Calculated properties

Nb6TiZr2 (#69), at 9 GPa / HSEsol / calculated band gap: 0.0 eV
AuAsTe4 (#12), uniaxial ε_[100] = +1.5%, ε_⊥ = 0 / DFT (PBEsol) / calculated band gap: 0.0 eV